## SrLa2Cu6 in P6/mmm
rMS-RPBEl results
density of electronic states g(E) within roughly 0.4 eV on either side of the Fermi level: 0.596 states/eV per atom

## MgTiIrPt in I-4m2
PBEsol+DMFT results
calculated E_g: 0.0 eV

## YCuW2O8 in P-1
G0W0+BSE results
lowest direct exciton binding energy: 0.599 eV

## Mn3Ir(111) surface in Pm-3m, 4.1 Å film
PBEsol+DMFT results
largest persistent d-electron local moment in the paramagnet: 0.775 μ_B
maximum short-time (τ = 0) d-shell moment: 2.305 μ_B
quasiparticle mass enhancement: 1.816

## Ga6NAs4Sb in Cm, neutral As vacancy (V_As) (site 2 of 4), 36-atom cell, from the pure elements
PET-MAD-S 1.6 (machine-learned potential) results
E_form: 2.0 eV

## Ti3WMo2B4 in Amm2, neutral Mo vacancy, 30-atom cell, from the pure elements
HSE06 results
remark: doubtful: it includes the strain energy of another functional's geometry
E_form: 5.2 eV

## ordered In0.375Ga0.625As in Pm, Cd replacing In (Cd_In) (site 1 of 3), 1 in 6
r2SCAN results
cell parameter a: 7.188 Å
unit-cell edge length b: 4.079 Å
c lattice constant: 13.71 Å
⟨d⟩ from the doped site to its 4 NNs: 2.595 Å
volume change per atom: -0.244 %

## ordered Hf0.2Zr0.8Zn in P4/mmm, Ta replacing Hf (Ta_Hf), 1 in 4
LDA results
calculated occupied-unoccupied gap: 0.000 eV